DFT results

- AlB2-type YB2 (P6/mmm), -3% uniaxial strain along [11-20], other dimensions held: PET-MAD-S 1.6 (machine-learned potential) (remark: without LO-TO splitting) highest-frequency Γ mode without LO–TO splitting 653 1/cm